Compound, Space group, Method, Remark, Energy of mixing from In2AlAs3 and Ga2AlAs3 in the Pm structure [meV/atom]
InGa3Al2As6, Pm, r2SCAN+D3(BJ), doubtful: it includes the strain energy of another functional's geometry, 11.36